Simulation summary

crystal; symmetry; system; theory; remark; me* [m_e]
monoclinic LuScGe2O7; C2; -; DFT-PBEsol; -; 0.45
YLaSiGeO7; P1; -; DFT-PBEsol; -; 0.50
monoclinic Sr4Mg2P3Cl3; C2/m; -; DFT-r2SCAN; doubtful: the gap is so narrow that the bands may be inverted; 0.29
tetragonal TiBrCl; P4/nmm; -; DFT-PBEsol; doubtful; 1.06
trigonal Ba3SrTaNbO9; P3m1; -; PW91; -; 0.98
1T-HfS2; P-3m1; 2D sheet, 1-layer slab; DFT-PBE; -; 0.39
ScGa3Al4N8; R-3m; -; DFT-PBEsol; -; 0.30
monoclinic SnPt2S2Se4; C2; 2D sheet, 1-layer slab; DFT-PBEsol; doubtful; 0.66